Simulation summary

Ti3TaRu2 (P4/mmm, #123), (110) facet, 4.3-Å-thick slab | r2SCAN+SOC | surface energy per unit area 2.4 J/m^2
SrNiIn4 (Cmcm, #63), (110) facet, 12.9-Å-thick slab | r²SCAN | surface energy per unit area 0.8 J/m^2